Calculations on the (110) surface of RuPt3 in P4/mmm (9.7 Å film) with MS-B86bl (remark: doubtful) yield a density of states within about 0.2 eV of the Fermi level of 1.241 states/eV per atom.